Simulation summary

When an yttrium substitutional on lanthanum in tetragonal Bi2AuLa [P4/nmm] (substitution level 1/8) is calculated with r2SCAN+SOC, the mean density of states in a window of roughly ±0.4 eV centred on EF is 0.349 states/eV per atom.